Simulation summary

Ir in Fm-3m, #225, foreign Al atom on the (111) crystal face, unreconstructed vicinal (332), close-packed B-type steps (triangular microfacet), terrace width 12.5 Å, one Al per 8.1 Å of step length, Al adatom at an hcp terrace site / GGA-PBEsol / height relative to the unrelaxed terrace: 1.78 angstrom / shortest Al-Ir interatomic distance: 2.45 angstrom